First-principles data

We ran r2SCAN+rVV10 on the reaction O-H* + ZrCp(NMe2)3 → O-Zr(C5H5)(NMe2)2* + HNMe2 (first ligand exchange) on amorphous Ta$_2$O$_5$ with 4.7×10¹⁴ OH/cm² (in-plane supercell area 1.27 nm²) (remark: not checked against measurements; one patch of a glass that a learned potential made) and found that its ΔE$_{ads}$ before reaction (negative if bound) is -1.52 eV, its E(separated products) − E(separated reactants) is -1.84 eV, its energy of the separated products relative to the separated reactants, at the best site found is -1.99 eV, its reaction energy from separated reactants to adsorbed products, before desorption is -2.84 eV and its E$_{des}$ of the gaseous product is 1.01 eV. When gaseous SiH2Me (name: dihydrido(methyl)silicon) is calculated with ωB97M-V//ωB97X-D3(BJ), the AEA is 1.17 eV. We ran r2SCAN+rVV10 on the reaction Co* + Cl* + HCOOH(g) → Co(HCOO)* + HCl(g) at a top Co atom (originally bonded to 5 Cl) on CoCl2(10-14) (1.49 nm² cell) (remark: not checked against measurements) and found that its ligand uptake energy (negative = exothermic) is 0.15 eV. When Ir_6 cluster adsorbed on Co(0001) (lowest total energy among the structures sampled, no cluster-surface reaction) is calculated with r2SCAN+rVV10 (remark: this method missed its lab check; a larger cell may hold a lower, longer shape), the cluster binding energy per atom vs. separated adatoms on the surface (positive = bound) is 0.69 eV, the energy per atom above the bulk-metal reference is 1.04 eV, the per-atom atomization energy of the supported cluster, to free atoms and the bare surface is 6.54 eV and the E_3 + E_3 − E$_N$ (adsorbed clusters, N the total number of atoms) is 2.32 eV. We ran r2SCAN+rVV10 on a Si DB backed by three N atoms near the interface of Si$_3$N$_4$ with the polar faces of GaN (1.0 Å into the amorphous Si3N4 from interface 2, the N face, (000-1), of GaN against Si3N4, total charge 0, reaction: Si• + H2 → Si-H + H) (remark: one path at one site in one model; the products have a lower arrangement; not checked against measurements) and found that its formation energy of the final state from the neutral dangling bond and gas-phase H$_2$ is 0.42 eV. We ran rev-vdW-DF2 on SiClI$_2$ adsorbed on the Si-terminated NbSi$_2$(10$\bar{1}$2) surface and found that its net Bader charge of the adsorbate is -0.44 e, its ΔΦ (after minus before adsorption) at one adsorbate per 1.53 nm² is 0.10 eV and its highest harmonic vibrational frequency of the adsorbate is 475 cm^-1. When a N interstitial defect in diamond cubic Si (space group Fd$\bar{3}$m) (in the q = +1 charge state) is calculated with PBEsol (partly with r2SCAN force constants) + T-matrix (remark: not checked against measurements; from a small supercell, whose images affect the defect strongly; rough, as an atom is too loosely held to be harmonic), the frequency of resonant phonon scattering is 1.9 THz. We ran LAK on r2SCAN geometries on a Ga atom (bonded to 5 O; 3.24 Å from the defect) at interstitial H (charge -1; as a hydroxyl; nearest metals Ga at 2.4 Å, Zn at 2.4 Å, Zn at 2.7 Å, Zn at 3.1 Å and Zn at 3.2 Å) in amorphous Ga-Zn oxide (Ga:Zn = 1:1) (remark: such values missed their lab check; a learned potential made the glass; metals trap two of the electrons, and in HSE06 such forms are almost never as stable as charge +1; includes a lasting rearrangement of the glass; the sign means little, as η is near 1) and found that its ⁷¹Ga quadrupole coupling C_Q (eQV_zz/h) is -14.3 MHz. We ran DD-RSH-CAM on Ru replacing Al in Al3 N4 Y1 (space group Cm) (ordered-alloy cell, site 2a, N coordination number 4, mean interatomic distance to these N atoms 1.95 Å) and found that its nearest-neighbor Ru-N distance (charge state 0) is 1.96 Å, its Ru dopant offset from the lattice site at q = 0 is 0.14 Å, its nearest-neighbor Ru-N distance (charge state -1) is 2.05 Å, its Ru dopant offset from the lattice site at q = -1 is 0.23 Å, its nearest-neighbor Ru-N distance (charge state -2) is 2.24 Å and its Ru dopant offset from the lattice site at q = -2 is 0.12 Å. We ran r2SCAN+rVV10 on antipolar orthorhombic (Pbca) HfO$_2$ doped with 6.25 cat.% Al, charge-compensated by oxygen vacancies on 1.56% of the O sites (film constrained in plane to the (001) net of the polar phase, biaxially strained by +2%, own lowest-energy orientation, alloy modeled by one Hf$_{30}$Al$_2$O$_{63}$ SQS) (remark: not checked against measurements) and found that its relative energy (polar Pca2_1 film = 0) is 0.2 meV per formula unit. When an O atom (bonded to 3 In and 1 Zn; 3.38 Å from the defect) at interstitial H (charge -1; as a hydroxyl; nearest metals Ga at 2.3 Å, Zn at 2.4 Å, Zn at 2.5 Å, Ga at 2.6 Å and In at 2.8 Å) in a-In–Ga–Zn–O with cation ratio In:Ga:Zn = 1:1:2 is calculated with r²SCAN (remark: such values missed their lab check; a learned potential made the glass; metals trap two of the electrons, and in HSE06 such forms are almost never as stable as charge +1; includes a lasting rearrangement of the glass), the oxygen-17 quadrupolar coupling C_Q is -1.41 MHz and the EFG asymmetry parameter η is 0.52. We ran HSE06 on r2SCAN geometries on a Ga atom (bonded to 4 O; 3.54 Å from the defect) at an O vacancy (charge +2; the missing O was bonded to 3 In and 1 Ga; nearest metals In at 2.2 Å, In at 2.3 Å, Ga at 2.3 Å, In at 2.7 Å and In at 3.4 Å) in amorphous InGaZnO4 (cooled at 270 K/ps) (remark: such values missed their lab check; a learned potential made the glass; the structure isn't a minimum in HSE06) and found that its ⁷¹Ga quadrupole coupling C_Q (eQV_zz/h) is -18.1 MHz. When the F_O defect in a-Ga-Zn-O (Ga/Zn = 1/5) (E$_F$ = E$_C$, relative to ½F$_2$ and ½O$_2$, O site with Zn neighbors at 1.96, 2.00, 2.02 and 2.03 Å in the pristine host) is calculated with DD-PBE0 (remark: a learned potential made the glass; not checked against measurements; one site in one model; the ion has left its site, so it's more like an interstitial near a neutral vacancy), the defect formation energy E^f[X^q] for q = -1 is 0.21 eV. When the AlBr$_2$/W(110) adsorption system is calculated with optB88-vdW//rev-vdW-DF2 (remark: the same calculation in rev-vdW-DF2 missed its lab check; a bond is so stretched that an adsorbate may be little more than its pieces; some starts fell apart, so it may be short-lived), the formation energy with Al(s), HBr(g) and H$_2$(g) as reference states is -4.43 eV. When the reaction RhH(PF3)4(g) + SiH4(g) → RhSi(s) + 4 PF3(g) + 5/2 H2(g) is calculated with rev-vdW-DF2 (remark: this method missed its lab check, putting depositions too far uphill), the E$_{elec}$(products) − E$_{elec}$(reactants) is 0.09 eV, the Δ$_r$G at 200 °C, p$_i$ = 1 bar for every gas is -3.23 eV, the Δ$_r$G at 300 °C, p$_i$ = 1 bar for every gas is -3.85 eV and the Δ$_r$G at 400 °C, p$_i$ = 1 bar for every gas is -4.47 eV. We ran PBEsol on complex of one Al atom on an Cu site and one Cu vacancy in Al3 Cu2 (space group P$\bar{3}$m1) (remark: the same calculation in r2SCAN missed its lab check on diffusion in compounds; a lower path may exist) and found that its E$_m$ in the basal plane is 0.83 eV, its activation energy for diffusion in the basal plane (formation + migration), stoichiometric crystal at 300 °C is 2.26 eV, its activation energy for migration along [001] is 1.55 eV and its E$_a$ of diffusion along [001], formation energy included, stoichiometric material at 300 °C is 2.98 eV. We ran ωB97M-V//ωB97X-D3(BJ) on the gas-phase dissociative ionization e⁻ + WCl5(NHMe2) → WCl5⁺ + HNMe2 + 2 e⁻ (remark: not checked against measurements; far from the other functionals) and found that its E$_{th}$ (thermochemical, 0 K) is 10.19 eV. We ran HSE06-D3//r2SCAN+rVV10 on EtSH adsorbed on bare α-Al2O3(0001) (molecularly adsorbed at 0.73 per nm²) (remark: not checked against measurements) and found that its adsorption energy E$_{ads}$ (negative = exothermic) is -1.54 eV. When the reactant complex of the gas-phase reaction Ru(chd)(CO)2 + cyclo[NHSiH2NHSiH2] → RuH(cyclo[NSiH2NHSiH2])(chd)(CO)2 (singlet; second reactant: a molecular model of a silazane ring of two Si; surface modeled: silicon nitride; chd: 1,3-cyclohexadiene) is calculated with ωB97X-D3(BJ) (remark: a structure keeps a stray imaginary mode), the relative entropy at 298 K and 1 bar (vs. separated reactants) is -185.0 J/(mol K). We ran PBE0-D3(BJ)//ωB97X-D3(BJ) on the dissociation of gaseous Ru(OH)$_3$ into Ru(OH)$_2$ and OH (remark: not checked against measurements) and found that its BDE(0 K) is 2.97 eV. We ran rev-vdW-DF2 on TaBr$_4$(ads) on nitrogen-terminated ε-TaN(10$\bar{1}$1) (remark: this method missed its lab check; some starts fell apart, so it may be short-lived) and found that its E$_{ads}$ (negative if bound) is -5.45 eV and its formation energy with Ta(s), HBr(g) and H$_2$(g) as reference states is -7.77 eV. When the gas-phase reaction AuMe(C2Me2) → AuMe + butyne (C2Me2: 2-butyne, butyne: 2-butyne) is calculated with a collision-limit estimate on ωB97M(2)//PBE0-D3(BJ) (remark: not checked against measurements), the log10 of the upper limit to the high-pressure-limit rate constant (s⁻¹) at 200 °C is 3.1, the log10 of the upper limit to the high-pressure-limit rate constant (s⁻¹) at 300 °C is 5.5 and the log10 of the upper limit to the high-pressure-limit rate constant (s⁻¹) at 400 °C is 7.1. When Sn replacing Sb in cubic AlSb is calculated with r2SCAN+rVV10, the nearest-neighbor Sn-Al distance (charge state 0) is 2.60 Å and the Sn dopant offset from the lattice site at q = 0 is 0.10 Å. When the gas-phase dissociative ionization e⁻ + SnMe3I → SnMe3⁺ + I + 2 e⁻ is calculated with ωB97M-V//ωB97X-D3(BJ) (remark: not checked against measurements), the E$_{th}$ (thermochemical, 0 K) is 9.30 eV. When the reaction Hf(OiPr)4 → C12H27HfO4* + H* (by C-H scission; Hf(OiPr)4 = tetraisopropoxohafnium) on bare C54 TiSi$_2$(001) surface (in-plane cell area 1.57 nm²) is calculated with r2SCAN+rVV10 (remark: this method missed its lab check on barriers; the slab has a lower form), the saddle-point energy relative to the isolated reactants is -3.08 eV. When the reaction O-H* + WF6 → O-WF5* + HF (first ligand exchange) on hydroxylated (0001) surface of wurtzite-type ZnO, bearing 5.6 bridging OH groups per square nanometre (in-plane supercell area 1.08 nm²) is calculated with HSE06-D3(BJ)//r2SCAN+rVV10 (remark: r2SCAN+rVV10 missed its lab check on barriers; a higher saddle may lie on the way; the polar slab has an unscreened field), the energy of the transition state above the separated reactants is -1.33 eV and the E$_b$,rev referenced to the adsorbed products is 1.23 eV. When the reaction Mo(N(CH3)2)(NH2)* + H* → Mo(NH2)* + HN(CH3)2* on Mo/N-terminated β-Mo2N(001) is calculated with harmonic transition-state theory on optB88-vdW//rev-vdW-DF2 (remark: the same calculation in rev-vdW-DF2 missed its lab check on barriers; the saddle is only one stage's, and another may be higher; DFT didn't follow the whole path), the log10 of the site-normalized forward rate constant in s⁻¹ at unit coverages, 200 °C is -5.6, the log10 of the site-normalized forward rate constant in s⁻¹ at unit coverages, 300 °C is -2.3, the log10 of the site-normalized forward rate constant in s⁻¹ at unit coverages, 400 °C is 0.1 and the log10 of the reverse rate constant in s⁻¹ at 300 °C, per site at unit coverages is 8.3. We ran r²SCAN on the Li–B complex (Li$_\text{i}$–B$_\text{Ga}$) in wurtzite GaN (space group P6$_3$mc) (ground-state configuration in each charge state) (remark: not checked against measurements) and found that its lowest principal value of the force dipole tensor at defect charge q = +1, Fermi level at the top of the valence band (positive when it dilates the crystal) is -12.3 eV, its elastic dipole P$_{mid}$ (intermediate eigenvalue, positive for outward expansion of the crystal), charge +1, E$_F$ = VBM is -8.0 eV and its largest principal elastic dipole component, q = +1, Fermi level referenced to and set at the VBM (positive sign for lattice dilation) is -7.7 eV. We ran r2SCAN+rVV10 on P42/nmc tetragonal Hf$_{0.5}$Zr$_{0.5}$O$_2$, Al on 6.25% of cation sites, compensating O vacancies on 1.56% of O sites (film constrained in plane to the (001) net of the polar phase, biaxially strained by -3%, own lowest-energy orientation, alloy modeled by one Hf$_{15}$Zr$_{15}$Al$_2$O$_{63}$ SQS) (remark: the tetragonal cell is distorted, and is tetragonal only on average) and found that its effective coordination number around Al is 4.0, its mean bond length at Al sites is 1.786 Å, its effective coordination number around Hf is 6.2, its mean bond length at Hf sites is 2.100 Å, its effective coordination number around Zr is 6.5 and its mean bond length at Zr sites is 2.128 Å. When K replacing In in bixbyite In$_2$O$_3$ (1 × 10²⁰ cm⁻³ defects in the -2 charge state on S$_6$ indium sites, excluding phonon scattering by free carriers) is calculated with HSE06 (partly with r2SCAN force constants) + T-matrix and Boltzmann transport (remark: the same calculation in r2SCAN missed its lab check on dopants that give free carriers; the defect's scattering is probably a little low), the k$_L$ (T = 200 K) is 18.3 W/m·K, the k$_L$ (T = 400 K) is 8.52 W/m·K and the k$_L$ (T = 600 K) is 5.86 W/m·K. When a single gas-phase pair of neutral Be and Sr atoms (lowest-lying state found, classical elastic scattering, repulsive part of the interaction, vs. relative kinetic energy) is calculated with scalar-relativistic Hartree-Fock (remark: not checked against measurements), the momentum transfer cross-section σ$_{mt}$ at a collision energy of 100 eV is 2.47 Å², the momentum transfer cross-section σ$_{mt}$ at a collision energy of 300 eV is 1.23 Å², the momentum transfer cross-section σ$_{mt}$ at a collision energy of 1000 eV is 0.519 Å² and the momentum transfer cross-section σ$_{mt}$ at a collision energy of 3000 eV is 0.199 Å². We ran transition-state theory on optB88-vdW//r2SCAN+rVV10 on phenol adsorbed on bare Cu(111) (0.88 nm² cell) (remark: not checked against measurements) and found that its k$_B$ T² d ln k$_{des}$/dT for molecular desorption at 250 °C is 0.66 eV, its base-10 logarithm of the rate constant for desorption of the intact molecule in s⁻¹ at 150 °C is 8.5, its base-10 logarithm of the rate constant for desorption of the intact molecule in s⁻¹ at 250 °C is 10.0, its base-10 logarithm of the rate constant for desorption of the intact molecule in s⁻¹ at 350 °C is 11.0 and its base-10 logarithm of the rate constant for desorption of the intact molecule in s⁻¹ at 450 °C is 11.7.